Simulation summary

1. AcPt2In4 (space group Pnma): GGA-PBEsol shear modulus 36 GPa, modulus of elasticity 96 GPa
2. orthorhombic KCuS (space group #62): r²SCAN+rVV10 shear modulus 5 GPa, modulus of elasticity 13 GPa
3. Ce2CO (space group I41/amd): r²SCAN shear modulus 71 GPa, modulus of elasticity 174 GPa
4. tetragonal In2GeS (space group #115): r²SCAN+rVV10 shear modulus 24 GPa, modulus of elasticity 63 GPa